Simulation summary

When F interstitial at the asymmetric 70° (10 -6 -4 1)/(8 -6 -2 -9) grain boundary in hcp Ru (MLIP stability rank 42/79 (rank 1 most stable), solute coverage 0.99 atoms/nm²) is calculated with r2SCAN (remark: not checked against measurements; it moved off that site as it relaxed), the segregation energy from its most stable site in bulk Ru (negative if bound) is -1.33 eV.